{"formula": "Ba2La2NbAs5", "sg": "Pmc21", "xc": "r²SCAN", "net magnetic moment [μB per atom]": 0.00}
{"formula": "Ni3VO5", "sg": "No. 8", "xc": "r²SCAN+U", "net magnetic moment [μB per atom]": 0.00}
{"formula": "Ta3Nb2Fe7", "sg": "No. 164", "xc": "r²SCAN", "net magnetic moment [μB per atom]": 0.00}
{"formula": "Ru2CuSn", "sg": "No. 28", "xc": "r²SCAN", "remark": "the magnetic order is undecided", "net magnetic moment [μB per atom]": 0.01}
{"formula": "Zr2PON", "sg": "No. 129", "xc": "r²SCAN+rVV10", "net magnetic moment [μB per atom]": 0.00}
{"formula": "V2GaSn", "sg": "P-1", "xc": "r²SCAN", "net magnetic moment [μB per atom]": 0.00}
{"formula": "V3Mn4Ga", "sg": "No. 229", "xc": "BEEF-vdW", "net magnetic moment [μB per atom]": 0.26}
{"formula": "Ag2ScRuO5", "sg": "No. 2", "xc": "r²SCAN", "net magnetic moment [μB per atom]": 0.00}